Simulation summary

reaction Rh(C2H4)2(acac)(g) → Rh(s) + 7/2 C2H4(g) + 2 CO(g) + 1/2 H2(g), acac: acetylacetonate
functional: ωB97M-V with measured sublimation enthalpies
remark: this method missed its lab check
reaction enthalpy at 298 K: 2.00 eV

reaction Ru(acac)2(CO)2(g) + 3 N2H4(g) → Ru(s) + 6 HCN(g) + 6 CO(g) + 10 H2(g), acac: acetylacetonate
functional: ωB97M(2) with measured sublimation enthalpies
remark: the same calculation in ωB97M-V missed its lab check
reaction enthalpy at 298 K: 10.38 eV

the reaction Ir(acac)3(g) + Al(C2H5)3(g) → IrAl(s) + 3 CH2CCHCCH(g) + 3 C2H4(g) + 6 H2O(g), acac: acetylacetonate
functional: ωB97M-V with measured sublimation enthalpies and rev-vdW-DF2's formation energy of the solid
remark: this method missed its lab check
reaction enthalpy at 298 K: 10.65 eV

reaction 1/2 [IrCl3]2(g) + 3/4 Si2H6(g) → Ir(s) + 3/2 SiCl2(g) + 9/4 H2(g)
functional: ωB97M(2) with measured sublimation enthalpies
remark: the same calculation in ωB97M-V missed its lab check
reaction enthalpy at 298 K: -2.12 eV

reaction 3 Ir(EtCp)(cod)(g) + 5 SiH2I2(g) → Ir3Si5(s) + 3 cyclo[C(CHCH3)CHCHCHCH](g) + 3 CHCCCH(g) + 6 C2H2(g) + 31/2 H2(g) + 10 I(g), cod: 1,5-cyclooctadiene
functional: ωB97M-V with measured sublimation enthalpies and rev-vdW-DF2's formation energy of the solid
remark: this method missed its lab check
reaction enthalpy at 298 K: 42.08 eV

overall reaction MoCl₅(g) + (5/6) (CH₃)₂NNH₂(g) = Mo(s) + (5/3) HCN(g) + 5 HCl(g)
functional: ωB97M-V with measured sublimation enthalpies
remark: this method missed its lab check
reaction enthalpy at 298 K: 0.71 eV

reaction Ti(N(CH3)2)2Cl2(g) + 13 AlH(CH3)2(g) → Al3Ti(s) + 2 Al(N(CH3)2)(CH3)2(g) + 6 Al(CH3)3(g) + 2 Al(CH3)2Cl(g) + 13/2 H2(g)
functional: ωB97M(2) with measured sublimation enthalpies and rev-vdW-DF2's formation energy of the solid
remark: the same calculation in ωB97M-V missed its lab check
reaction enthalpy at 298 K: -7.00 eV

reaction Co(iPr-dad)2(g) + 37/2 AlH(CH3)2(g) → CoAl(s) + 35/2 AlH2(CH3)(g) + 21/2 CH3CCH(g) + 4 HCN(g) + 14 H2(g), iPr-dad: 1,4-diisopropyl-1,4-diazabutadiene
functional: ωB97M(2) with measured sublimation enthalpies and rev-vdW-DF2's formation energy of the solid
remark: the same calculation in ωB97M-V missed its lab check
reaction enthalpy at 298 K: 36.76 eV

reaction 1/2 [CoCl2]2(g) → Co(s) + Cl2(g)
functional: ωB97M(2) with measured sublimation enthalpies
remark: the same calculation in ωB97M-V missed its lab check
reaction enthalpy at 298 K: 1.85 eV

formation of solid MoSi₂ from MoO₂Cl₂(g) and 3 SiH₄(g) with release of SiCl₂(g), 4 H₂(g) and 2 H₂O(g)
functional: CCSD(T) with measured sublimation enthalpies and rev-vdW-DF2's formation energy of the solid
reaction enthalpy at 298 K: -2.72 eV

reaction 2 Ta(CH3O)5(g) + 11 [Al(CH3)2Cl]2(g) → Ta2Al(s) + 10 Al(CH3O)(CH3)2(g) + 11 Al(CH3)Cl2(g) + 13 CH3(g)
functional: ωB97M(2) with measured sublimation enthalpies and rev-vdW-DF2's formation energy of the solid
remark: the same calculation in ωB97M-V missed its lab check
reaction enthalpy at 298 K: 37.51 eV

reaction Rh(C2H4)2Cp(g) + AlCl3(g) + 2 H2(g) → RhAl(s) + CpH(g) + 2 C2H4(g) + 3 HCl(g)
functional: CCSD(T) with measured sublimation enthalpies and rev-vdW-DF2's formation energy of the solid
reaction enthalpy at 298 K: 1.20 eV

the reaction Ta(CH3)3Cl2(g) + 6 SiH3Cl(g) → TaSi2(s) + 3 SiH2Cl2(g) + SiCl2(g) + 9/2 H2(g) + 3 CH4(g)
functional: ωB97M-V with measured sublimation enthalpies and rev-vdW-DF2's formation energy of the solid
remark: this method missed its lab check
reaction enthalpy at 298 K: -3.21 eV

reaction 5 Al(C2H5)3(g) + TaBr5(g) → Ta(s) + 5 Al(C2H5)2Br(g) + 5/2 C2H4(g) + 5/2 C2H6(g)
functional: ωB97M(2) with measured sublimation enthalpies
remark: the same calculation in ωB97M-V missed its lab check
reaction enthalpy at 298 K: -2.11 eV

reaction Co(tmeda)Cl2(g) + 4 SiH3Cl(g) → CoSi2(s) + tmeda(g) + 2 SiHCl3(g) + 5 H2(g), tmeda: tetramethylethylenediamine
functional: ωB97M(2) with measured sublimation enthalpies and rev-vdW-DF2's formation energy of the solid
remark: the same calculation in ωB97M-V missed its lab check
reaction enthalpy at 298 K: -2.03 eV

the reaction Ni(CH2CHCH2)Cp(g) + 2 SiH4(g) → NiSi2(s) + 4 C2H2(g) + 5 H2(g)
functional: CCSD(T) with measured sublimation enthalpies and rev-vdW-DF2's formation energy of the solid
reaction enthalpy at 298 K: 5.83 eV

reaction Nb(N(CH3)2)5(g) + 2 SiH4(g) → NbSi2(s) + 5 CH3NCH2(g) + 13/2 H2(g)
functional: ωB97M-V with measured sublimation enthalpies and rev-vdW-DF2's formation energy of the solid
remark: this method missed its lab check
reaction enthalpy at 298 K: 3.10 eV

reaction 2 Al(C2H5)3(g) + 1/2 [NiCl2]2(g) → Ni(s) + 2 Al(C2H5)2Cl(g) + C2H4(g) + C2H6(g)
functional: ωB97M(2) with measured sublimation enthalpies
remark: the same calculation in ωB97M-V missed its lab check
reaction enthalpy at 298 K: -2.67 eV

Ru₂Si₃ deposition via 2 RuH₂(PF₃)₄(g) + 6 SiH₃Cl(g) → Ru₂Si₃(s) + 8 PF₃(g) + 3 SiCl₂(g) + 11 H₂(g)
functional: ωB97M-V with measured sublimation enthalpies and rev-vdW-DF2's formation energy of the solid
remark: this method missed its lab check
reaction enthalpy at 298 K: 4.49 eV

the reaction 7 AlH3(N(CH3)3)(g) + Ta(CH3)3Cl2(g) → Al3Ta(s) + 3 AlH2(CH3)(g) + AlHCl2(g) + 7 N(CH3)3(g) + 7 H2(g)
functional: CCSD(T) with measured sublimation enthalpies and rev-vdW-DF2's formation energy of the solid
reaction enthalpy at 298 K: 1.21 eV

reaction 3 RhCp(CO)2(g) + 4/3 Si3H8(g) → Rh3Si4(s) + 3 CpH(g) + 6 CO(g) + 23/6 H2(g)
functional: ωB97M(2) with measured sublimation enthalpies and rev-vdW-DF2's formation energy of the solid
remark: the same calculation in ωB97M-V missed its lab check
reaction enthalpy at 298 K: -2.99 eV

gas-to-solid reaction forming one TiSi₂(s) from TiI₄(g) and 4/3 Si₃H₈(g), with 2 SiI₂(g) and 16/3 H₂(g) as by-products
functional: CCSD(T) with measured sublimation enthalpies and rev-vdW-DF2's formation energy of the solid
reaction enthalpy at 298 K: 1.73 eV

reaction of Ni(PF₃)₄(g) with SiH₄(g) to give NiSi(s), 4 PF₃(g) and 2 H₂(g)
functional: CCSD(T) with measured sublimation enthalpies and rev-vdW-DF2's formation energy of the solid
reaction enthalpy at 298 K: 0.56 eV

reaction Cu(P(CH3)3)(acac)(g) + 3/2 [AlCl3]2(g) + 7/2 H2(g) → CuAl2(s) + Al(acac)Cl2(g) + P(CH3)3(g) + 7 HCl(g), acac: acetylacetonate
functional: ωB97M-V with measured sublimation enthalpies and rev-vdW-DF2's formation energy of the solid
remark: this method missed its lab check
reaction enthalpy at 298 K: 6.21 eV

reaction [Al(N(CH3)2)3]2(g) + Ti(N(CH3)2)2Cl2(g) → TiAl(s) + Al(N(CH3)2)Cl2(g) + 1/2 HN(CH3)2(g) + 13/2 CH3NCH2(g) + 3 H2(g)
functional: ωB97M(2) with measured sublimation enthalpies and rev-vdW-DF2's formation energy of the solid
remark: the same calculation in ωB97M-V missed its lab check
reaction enthalpy at 298 K: 10.93 eV

the reaction CoH(PF3)4(g) + 1/2 Si2H6(g) → CoSi(s) + 4 PF3(g) + 2 H2(g)
functional: ωB97M-V with measured sublimation enthalpies and rev-vdW-DF2's formation energy of the solid
remark: this method missed its lab check
reaction enthalpy at 298 K: -0.65 eV